First-principles data

[r2SCAN + SOC] ZnPtF6 (R-3), electrons: thermoelectric power at 300 K and a carrier density of 1e+18 cm⁻³ = -722 uV/K, thermoelectric power at 300 K and a carrier density of 1e+19 cm⁻³ = -524 uV/K, thermoelectric power at 300 K and a carrier density of 1e+20 cm⁻³ = -327 uV/K, thermoelectric power at 300 K and a carrier density of 1e+21 cm⁻³ = -143 uV/K
[HSE06 + SOC] tetragonal Mg1 Nb2 O6 (No. 136), holes: thermoelectric power at 300 K and a carrier density of 1e+18 cm⁻³ = 573 uV/K, thermoelectric power at 300 K and a carrier density of 1e+19 cm⁻³ = 375 uV/K, thermoelectric power at 300 K and a carrier density of 1e+20 cm⁻³ = 188 uV/K, thermoelectric power at 300 K and a carrier density of 1e+21 cm⁻³ = 52 uV/K
[r2SCAN + SOC] tetragonal SrWO4, holes: thermoelectric power at 300 K and a carrier density of 1e+18 cm⁻³ = 695 uV/K, thermoelectric power at 300 K and a carrier density of 1e+19 cm⁻³ = 498 uV/K, thermoelectric power at 300 K and a carrier density of 1e+20 cm⁻³ = 308 uV/K, thermoelectric power at 300 K and a carrier density of 1e+21 cm⁻³ = 156 uV/K
[r2SCAN + SOC] monoclinic As1 Ge2 Hg2 P3 (No. 5), electrons (remark: The undoped crystal's own electrons and holes change the coefficient by 10 μV/K or more up to 10¹⁸ per cm³ at 600 K and up to 10¹⁸ at 900 K, and the second set's often at heavier doping and lower temperature too. Those values hang on the gap, and on giving electrons and holes the same relaxation time. r2SCAN usually makes a gap too narrow. HSE06 gives these bands a gap of 0.49 eV): thermoelectric power at 300 K and a carrier density of 1e+18 cm⁻³ = -83 uV/K, thermoelectric power at 300 K and a carrier density of 1e+19 cm⁻³ = -34 uV/K
[HSE06 + SOC] tetragonal Ba3 F12 Sc2 (No. 127), electrons (remark: The electrons are so heavy that they may hop rather than move in bands, which the calculation assumes): thermoelectric power at 300 K and a carrier density of 1e+18 cm⁻³ = -683 uV/K, thermoelectric power at 300 K and a carrier density of 1e+19 cm⁻³ = -485 uV/K, thermoelectric power at 300 K and a carrier density of 1e+20 cm⁻³ = -289 uV/K, thermoelectric power at 300 K and a carrier density of 1e+21 cm⁻³ = -113 uV/K
[HSE06 + SOC] orthorhombic Ba1 Nb2 O6 (No. 55), electrons: thermoelectric power at 300 K and a carrier density of 1e+18 cm⁻³ = -562 uV/K, thermoelectric power at 300 K and a carrier density of 1e+19 cm⁻³ = -365 uV/K, thermoelectric power at 300 K and a carrier density of 1e+20 cm⁻³ = -183 uV/K, thermoelectric power at 300 K and a carrier density of 1e+21 cm⁻³ = -75 uV/K
[HSE06 + SOC] tetragonal Al3 Cu1 P2 Se2 (No. 115), holes: thermoelectric power at 300 K and a carrier density of 1e+18 cm⁻³ = 591 uV/K, thermoelectric power at 300 K and a carrier density of 1e+19 cm⁻³ = 396 uV/K, thermoelectric power at 300 K and a carrier density of 1e+20 cm⁻³ = 220 uV/K, thermoelectric power at 300 K and a carrier density of 1e+21 cm⁻³ = 97 uV/K
[r2SCAN + SOC] Rb2CO3 (P21/c), electrons: thermoelectric power at 300 K and a carrier density of 1e+18 cm⁻³ = -421 uV/K, thermoelectric power at 300 K and a carrier density of 1e+19 cm⁻³ = -229 uV/K, thermoelectric power at 300 K and a carrier density of 1e+20 cm⁻³ = -76 uV/K
[r2SCAN + SOC] trigonal Be2 Mg1 P2 (No. 164), holes (remark: The undoped crystal's own electrons and holes change the coefficient by 10 μV/K or more up to 10¹⁸ per cm³ at 900 K, and the second set's often at heavier doping and lower temperature too. Those values hang on the gap, and on giving electrons and holes the same relaxation time. r2SCAN usually makes a gap too narrow. HSE06 gives these bands a gap of 1.26 eV): thermoelectric power at 300 K and a carrier density of 1e+18 cm⁻³ = 494 uV/K, thermoelectric power at 300 K and a carrier density of 1e+19 cm⁻³ = 303 uV/K, thermoelectric power at 300 K and a carrier density of 1e+20 cm⁻³ = 137 uV/K, thermoelectric power at 300 K and a carrier density of 1e+21 cm⁻³ = 36 uV/K
[r2SCAN + SOC] monoclinic O6 Pb1 V2 (No. 12), holes: thermoelectric power at 300 K and a carrier density of 1e+18 cm⁻³ = 712 uV/K, thermoelectric power at 300 K and a carrier density of 1e+19 cm⁻³ = 514 uV/K, thermoelectric power at 300 K and a carrier density of 1e+20 cm⁻³ = 315 uV/K, thermoelectric power at 300 K and a carrier density of 1e+21 cm⁻³ = 110 uV/K
[r2SCAN + SOC] Ba2NdNbO6 (Fm-3m), electrons: thermoelectric power at 300 K and a carrier density of 1e+18 cm⁻³ = -669 uV/K, thermoelectric power at 300 K and a carrier density of 1e+19 cm⁻³ = -471 uV/K, thermoelectric power at 300 K and a carrier density of 1e+20 cm⁻³ = -273 uV/K, thermoelectric power at 300 K and a carrier density of 1e+21 cm⁻³ = -86 uV/K
[r2SCAN + SOC] triclinic B1 La3 O3 S3 (No. 2), electrons: thermoelectric power at 300 K and a carrier density of 1e+18 cm⁻³ = -502 uV/K, thermoelectric power at 300 K and a carrier density of 1e+19 cm⁻³ = -304 uV/K, thermoelectric power at 300 K and a carrier density of 1e+20 cm⁻³ = -112 uV/K, thermoelectric power at 300 K and a carrier density of 1e+21 cm⁻³ = -14 uV/K
[HSE06 + SOC] tetragonal CsAuBr3 perovskite, electrons: thermoelectric power at 300 K and a carrier density of 1e+18 cm⁻³ = -505 uV/K, thermoelectric power at 300 K and a carrier density of 1e+19 cm⁻³ = -307 uV/K, thermoelectric power at 300 K and a carrier density of 1e+20 cm⁻³ = -116 uV/K, thermoelectric power at 300 K and a carrier density of 1e+21 cm⁻³ = -17 uV/K
[HSE06 + SOC] rock salt YN (No. 225), holes: thermoelectric power at 300 K and a carrier density of 1e+18 cm⁻³ = 494 uV/K, thermoelectric power at 300 K and a carrier density of 1e+19 cm⁻³ = 300 uV/K, thermoelectric power at 300 K and a carrier density of 1e+20 cm⁻³ = 139 uV/K, thermoelectric power at 300 K and a carrier density of 1e+21 cm⁻³ = 42 uV/K
[r2SCAN + SOC] Sr2ZnF6 (Cmce), holes (remark: The holes are so heavy that they may hop rather than move in bands, which the calculation assumes): thermoelectric power at 300 K and a carrier density of 1e+18 cm⁻³ = 816 uV/K, thermoelectric power at 300 K and a carrier density of 1e+19 cm⁻³ = 618 uV/K, thermoelectric power at 300 K and a carrier density of 1e+20 cm⁻³ = 419 uV/K, thermoelectric power at 300 K and a carrier density of 1e+21 cm⁻³ = 219 uV/K
[HSE06 + SOC] Ba5TeSe4 (Immm), holes: thermoelectric power at 300 K and a carrier density of 1e+18 cm⁻³ = 482 uV/K, thermoelectric power at 300 K and a carrier density of 1e+19 cm⁻³ = 292 uV/K, thermoelectric power at 300 K and a carrier density of 1e+20 cm⁻³ = 146 uV/K, thermoelectric power at 300 K and a carrier density of 1e+21 cm⁻³ = 55 uV/K